We ran LDA on CaMgSn$_{2}$O$_{6}$ in Imm2, No. 44 (remark: doubtful: it includes the strain energy of another functional's geometry) and found that its mixing energy relative to CaSnO$_{3}$ and MgSnO$_{3}$ in the Imma structure is 12.46 meV per atom.